Calculated properties

compound  symmetry  functional  density of states at the Fermi level [per eV per atom]
BiSbAs  C2/m, monoclinic  r²SCAN+rVV10  0.11
TiCrSi  P6̄2m, hexagonal  r²SCAN  0.32
VCrMnRu  F4̄3m, cubic  r²SCAN  0.20
TaRuRhAl  F-43m  r²SCAN  0.60
DyPdSn  Pnma, orthorhombic  r²SCAN  0.43
Mn₃Fe₉C₄  P1, triclinic  r²SCAN  0.38
Mg₄Pd₇Si₆  Im3̄m, cubic  r²SCAN  0.20
Sr3Au2Al9  Immm  r²SCAN  0.35
HfNiPtGa  F4̄3m, cubic  r²SCAN  0.57
Bi₂IrO₆  Pc, monoclinic  r²SCAN  0.074
GaAlBi  P1̄, triclinic  r²SCAN  0.37
Ni₄Pt₂Ge  P1, triclinic  r²SCAN  0.94